Calculated properties

A surface In atom (bonded to 6 O; 0.8 Å below the surface's top heavy atom) of bare bixbyite In2O3(111) was studied in r2SCAN ΔSCF on r2SCAN+rVV10 geometries, where its core-level In 3d5/2 binding-energy shift (relative to the substrate's own line) equals -0.51 eV, its initial-state part of the In 3d5/2 shift (relative to the substrate's own line) equals -0.65 eV and its final-state (screening) part of the In 3d5/2 shift (relative to the substrate's own line) equals 0.14 eV.